DFT results

With GGA-PBE, we obtain for Sr5Si3 (space group I4/mcm) (+0.5% biaxial strain in the (001) plane) (remark: doubtful) a D(E) averaged from about 0.4 eV below to about 0.4 eV above EF of 0.482 states/eV per atom.
With r²SCAN, we obtain for Mn2SeTe (space group P-6m2) a largest single-site spin moment (m_max) of 4.251 Bohr magnetons.
With PET-MAD-S 1.6 (machine-learned potential), we obtain for intermetallic Ti2NbCo9 (space group Cmmm) (+1.2% uniaxial strain along [100]) an elastic strain energy of 1.568 meV per atom and a uniaxial stress σ (positive in tension) of 3.646 GPa.
Calculations on GeSi7 (space group C2/m) (-0.75% biaxial strain in the (010) plane) with Tersoff (force field) yield an elastic strain energy of 1.393 meV per atom and a mean in-plane stress σ∥ (positive = tensile) of -1.493 GPa.